AlZn5 (C2/m, No. 12); r2SCAN meta-GGA; resistivity × MFP, worst axis 8.09 ×10⁻¹⁶ Ω m²
Ni4CaB4 (P42/n, No. 86); r2SCAN meta-GGA; resistivity × MFP, worst axis 13.9 ×10⁻¹⁶ Ω m²